Pd₄Ni₃Cr (space group C2/m, No. 12) was studied in r2SCAN, where its magnetisation equals 0.36 T and its spin polarisation at Fermi level equals -50 %.
CrAs (space group P6₃/mmc, No. 194) was studied in r²SCAN+SOC, where its magnetic anisotropy constant equals -0.21 MJ/m³ and its magnetic anisotropy energy equals -0.044 meV per magnetic atom.